formula; space group; system; method; remark; result
orthorhombic Ba2MgIr4Ge4; Cmcm, orthorhombic; r2SCAN cell and atomic positions, with c > a > b; HSE06; -; "resistivity–mean free path product for transport along a, constant-λ approximation 25.5 ×10⁻¹⁶ Ω m²; (ρ₀λ)_b, constant mean free path 165 ×10⁻¹⁶ Ω m²; ρ₀λ product along c (constant mean free path approximation) 23.9 ×10⁻¹⁶ Ω m²; resistivity × mean free path (constant MFP, based on direction-averaged conductivity) 34.4 ×10⁻¹⁶ Ω m²"
rhombohedral KZrS2; R-3m, rhombohedral; r2SCAN-optimized geometry; r²SCAN; the lattice has imaginary phonons at 295 K in one or more functionals; "resistivity–mean free path product for transport along a, constant-λ approximation 13.7 ×10⁻¹⁶ Ω m²; ρ₀λ product along c (constant mean free path approximation) 226 ×10⁻¹⁶ Ω m²; resistivity × mean free path (constant MFP, based on direction-averaged conductivity) 20.0 ×10⁻¹⁶ Ω m²"
TaB; Cmcm; -; LAK; not checked against measurements; "resistivity–mean free path product for transport along a, constant-λ approximation 19.4 ×10⁻¹⁶ Ω m²; (ρ₀λ)_b, constant mean free path 13.2 ×10⁻¹⁶ Ω m²; ρ₀λ product along c (constant mean free path approximation) 13.1 ×10⁻¹⁶ Ω m²; (ρ₀λ)_avg, average over transport directions, constant mean free path 14.7 ×10⁻¹⁶ Ω m²"
PtPb2; I4/mcm; r2SCAN structure; r²SCAN with spin–orbit coupling; -; "resistivity–mean free path product for transport along a, constant-λ approximation 13.7 ×10⁻¹⁶ Ω m²; ρ₀λ product along c (constant mean free path approximation) 20.8 ×10⁻¹⁶ Ω m²; resistivity × mean free path (constant MFP, based on direction-averaged conductivity) 15.5 ×10⁻¹⁶ Ω m²"